{"compound": "Au3Al on amorphous SiO2", "method": "r2SCAN with HSE06 band edges", "remark": "a learned potential made the glass; doubtful", "p-SBH [eV]": 4.85}
{"compound": "YAs on GaAs(001)", "method": "DFT (r2SCAN)", "areal energy density of the interface [J/m2]": 0.901}
{"compound": "film of Ge(111) on RuSi(100)", "method": "r2SCAN+rVV10 with HSE06 band edges", "hole barrier from Ge into RuSi [eV]": 0.0941, "electron barrier from RuSi into Ge [eV]": 0.0687}
{"compound": "Pd₂Si₂Sr(1 1 2)", "space_group": "I4/mmm", "method": "DFT (r2SCAN)", "γ_surf [J/m2]": 0.99}
{"compound": "NdPt₂(110)/Au(111) junction, lattice match 2", "method": "r2SCAN+rVV10", "interface separation energy [J/m2]": 2.68, "shortest interfacial contact distance [angstrom]": 2.59, "Φ(NdPt₂) − Φ(Au) [eV]": -1.85}
{"compound": "Cd0.0625Mg0.9375Se/InAs on InAs(110)", "method": "HSE06+SOC", "hole barrier from Cd₀.₀₆₂₅Mg₀.₉₃₇₅Se into InAs [eV]": -1.62, "calculated bandgap of Cd₀.₀₆₂₅Mg₀.₉₃₇₅Se [eV]": 3.06, "calculated bandgap of InAs [eV]": 0.300}
{"compound": "film of ScTaO₄(110) on MgSe₂(110)", "method": "r2SCAN+rVV10 with HSE06 band edges", "hole barrier from ScTaO₄ into MgSe₂ [eV]": -2.45, "electron barrier from MgSe₂ into ScTaO₄ [eV]": 0.678}
{"compound": "interface between Ta₃Mo and a-HfO₂", "method": "DFT (r2SCAN)", "remark": "a learned potential made the glass; this method failed a lab check: effective work function on HfO₂", "effective work function [eV]": 3.75}
{"compound": "Ta(100) contact on BeAl₂O₄(100)", "method": "r2SCAN+rVV10 with HSE06 band edges", "remark": "this method failed a lab check: a barrier's change between two metals on one substrate", "n-SBH [eV]": 3.78, "p-SBH [eV]": 4.63}
{"compound": "PtGe(101)/CuCl(110) junction", "method": "r2SCAN+rVV10", "shortest interfacial contact distance [angstrom]": 2.47, "dipole-induced potential shift at the interface [eV]": 0.154}
{"compound": "W₂C(111)/NiSi(011) junction", "method": "r2SCAN+rVV10", "interface separation energy [J/m2]": 4.02, "shortest interfacial contact distance [angstrom]": 1.95, "Φ(W₂C) − Φ(NiSi) [eV]": -0.357}
{"compound": "Na(100)/ZrSi₂(001) junction, lattice match 3", "method": "r2SCAN+rVV10", "interface separation energy [J/m2]": 0.914, "shortest interfacial contact distance [angstrom]": 2.76, "Φ(Na) − Φ(ZrSi₂) [eV]": -1.74}
{"compound": "I41/amd ThSiO4(110) on Pnnm InS(101)", "method": "r2SCAN+rVV10", "interface separation energy [J/m2]": 0.955, "shortest interfacial contact distance [angstrom]": 2.25, "dipole-induced potential shift at the interface [eV]": -0.0621}
{"compound": "GaAsSb (62.5% Sb)/In₀.₄₃₇₅Al₀.₂₅Ga₀.₃₁₂₅As₀.₄₃₇₅Sb₀.₅₆₂₅ heterostructure, pseudomorphic on InP(001)", "method": "HSE06+SOC", "electron barrier from GaAs₀.₃₇₅Sb₀.₆₂₅ into In₀.₄₃₇₅Al₀.₂₅Ga₀.₃₁₂₅As₀.₄₃₇₅Sb₀.₅₆₂₅ [eV]": 0.0415, "hole barrier from GaAs₀.₃₇₅Sb₀.₆₂₅ into In₀.₄₃₇₅Al₀.₂₅Ga₀.₃₁₂₅As₀.₄₃₇₅Sb₀.₅₆₂₅ [eV]": -0.00460, "calculated bandgap of GaAs₀.₃₇₅Sb₀.₆₂₅ [eV]": 0.648, "calculated bandgap of In₀.₄₃₇₅Al₀.₂₅Ga₀.₃₁₂₅As₀.₄₃₇₅Sb₀.₅₆₂₅ [eV]": 0.685}
{"compound": "LaZn(110) contact on SiC(110) (F4̄3m)", "method": "r2SCAN+rVV10 with HSE06 band edges", "remark": "this method failed a lab check: a barrier's change between two metals on one substrate", "n-SBH [eV]": 0.688, "p-SBH [eV]": 1.54}
{"compound": "TiO₂(110) (P4₂/mnm)/cubic BN(110) junction", "method": "r2SCAN+rVV10", "interface separation energy [J/m2]": 0.377, "shortest interfacial contact distance [angstrom]": 1.51, "dipole-induced potential shift at the interface [eV]": -0.848}